formula	symmetry	case	theory	remark	result
InGaZnO4:Si (R3m, 25% substitution on the Ga site, [Si] = 3.1×10²¹ cm⁻³)	-	Ga and Zn on separate crystal planes, periodically arranged neutral dopants, cell fixed to the undoped r2SCAN one, spin-orbit interaction omitted	DFT-r2SCAN	not checked against measurements	Fermi level above the conduction band edge (undoped host with as many electrons in jellium) 1.997 eV
surface-hydroxylated m-HfO2(-111) (2.3 OH_t and 2.3 OH_br per nm²)	-	C atom (bonded to O and 2 C) of intact adsorbed hexafluoroacetylacetone (enol), coverage 0.76 × 10¹⁴ cm⁻²	r2SCAN ΔSCF on r2SCAN+rVV10 geometries	its lab check passed, but had no case like this; at best metastable, as a reacted form is lower; a bond of the surface opens	core-level C 1s binding energy (from the vacuum level of the adsorbate-free surface, calibrated to one measured line) 292.17 eV
free pair of neutral gallium and rhodium atoms	-	lowest-energy state found, with respect to the isolated atoms	scalar-relativistic ωB97M-V	not checked against measurements	interaction energy (0.7 Å apart) 624.5 eV; interaction energy (0.8 Å apart) 375.7 eV; interaction energy (0.9 Å apart) 234.4 eV; interaction energy (1 Å apart) 147.9 eV; interaction energy (1.1 Å apart) 93.42 eV; interaction energy (1.2 Å apart) 58.25 eV
hexagonal cobalt (Co)	P63/mmc	interstitial fluorine at the prism-plane ⟨a⟩-type edge dislocation, Burgers vector b = 1/3⟨11-20⟩, dislocation line ∥ [0001], glide plane (1-100), defect spacing along the line 8.2 Å	r2SCAN on RPBE geometries	this method missed its lab check in other metals; this method wrongly puts fcc cobalt below hcp	binding energy to the dislocation (positive if they attract) 2.16 eV
orthorhombic titanium disilicide (TiSi2)	Fddd	Si excess of 0.2 at.%, cell axes labeled in order of increasing length	r2SCAN + transition-state theory with r2SCAN vibrations	this method missed its lab check on diffusion in compounds; leaves out a mechanism that could be faster; a lower path may exist	Arrhenius activation energy at 300 °C of the net-transport (not tracer) diffusivity of whole formula units (along c) 4.30 eV; log10 of the net-transport (not tracer) diffusivity of whole formula units in cm²/s at 100 °C (along c) -59.6; log10 of the net-transport (not tracer) diffusivity of whole formula units in cm²/s at 300 °C (along c) -39.3; log10 of the net-transport (not tracer) diffusivity of whole formula units in cm²/s at 400 °C (along c) -33.7; prefactor of the net-transport (not tracer) diffusivity of whole formula units (along c) 0.03 cm²/s; activation volume of the net-transport (not tracer) diffusivity of whole formula units (along c) 1.31 atomic volumes
cubic Y2O3	Ia-3	vacancy of O, in its lowest form at each charge	DFT-HSE06	not checked against measurements	relaxation volume (charge 0) 1.4 Å³; slope of the formation energy with tensile biaxial strain in the (001) plane (charge 0, minimum over orientations) -22 meV/%; slope of the formation energy with tensile biaxial strain in the (001) plane (charge 0, maximum over orientations) -7 meV/%; slope of the formation energy with tensile strain under uniaxial stress along [110] (charge 0, minimum over orientations) -14 meV/%; slope of the formation energy with tensile strain under uniaxial stress along [110] (charge 0, maximum over orientations) 3 meV/%
gaseous TaCl5(py)	-	name: pentachloro(pyridine)tantalum	ωB97M-V//ωB97X-D3(BJ)	not checked against measurements	vertical ionization energy 10.38 eV; adiabatic ionization energy 9.47 eV; vertical electron affinity 2.03 eV; adiabatic electron affinity 2.36 eV; anion vertical detachment energy 2.61 eV
freestanding (0001)-oriented film of wurtzite GaN (P63mc, 3 cation layers thick)	-	OH⁻/H⁺ adsorbed on the positive/negative polar surface, 3 of each per 2×2 supercell of area 35 Å²	r2SCAN+rVV10	not checked against measurements; sensitive to the arrangement of H; the k-mesh can miss a band edge	electron affinity (from the bulk band edge, polarization's positive face) 4.54 eV; electron affinity (from the bulk band edge, polarization's negative face) 2.12 eV
zincblende AlN with 50% Sc cation substitution	-	fully relaxed, single Al24Sc24N48 SQS	r2SCAN+rVV10	-	volume per cation site 24.55 Å³
hexagonal palladium silicide (Pd2Si)	P-62m	(10-11)-oriented surface, outer planes as cut: Pd/Pd/Si/PdSi at depths of 0.0/0.5/0.7/1.2 Å	r2SCAN+rVV10//rev-vdW-DF2	not checked against measurements	surface energy (at mid-range chemical potentials) 1.88 J/m2
reaction [Al(OH)3–NH2]⁻(aq) + OH⁻(aq) (Al–N cleavage, cluster model of AlN in base)	-	microsolvated by 3 additional H2O, c(etchant) = 1 mol/L, bond hydrolysis	ωB97M-V/C-PCM//B3LYP-D4	this method missed its lab check; continuum solvation is poor at so high a charge; the metal has fewer neighbors than in many solids, so may react far more easily than its film; the metal may hold too few waters; ωB97M-V's barriers on metals are below measured ones	Gibbs energy barrier at 25 °C (largest rise from the reactants or any minimum reached first) 3.5 kJ/mol; log10 of the Eyring rate per bond in s⁻¹ (25 °C, 1 mol/L of etchant) 12.2
single Co adatom on 1 ML pseudomorphic Mo/Ta(110)	-	-	r2SCAN+rVV10	this method missed its lab check on metal adatoms; the added element's arrangement is assumed	adsorption energy from the free atom (negative if bound) -4.037 eV